F-bearing a-HfO2 + 3.3 HF(ads)/nm² in a rearranged geometry, surface unit cell of 1.20 nm²; r2SCAN+rVV10 (remark: a rebuilt layer, which a real surface needn't reach; from a provisional projection; one patch of a glass that a learned potential made); mean pre-modification ICOHP of the unbroken back bonds to Hf for a lifted surface O atom that binds 2 added H -7.12 eV; average ICOHP of the intact O–Hf back bonds after modification for a lifted surface O atom bonded to 2 added H -3.79 eV